DFT results

compound & symmetry & case & method & remark & direct multiphonon capture cross-section at 300 K (hole capture at charge 0) [cm²] \\
\hline
monoclinic hafnium dioxide & #14 & Se(O) center, at the O site with 3 Hf neighbors (average distance 2.08 Å), spin moment 1 μB in the +1 charge state and 0 μB in the 0 charge state & DD-r²SCAN + one-dimensional multiphonon theory with HSE06 coupling & it has rearranged away from the named sites; one charge is never the lowest (negative U); the host also self-traps holes; from an extrapolated curve; such values missed their lab check badly, and real capture can be far faster & 8e-22 \\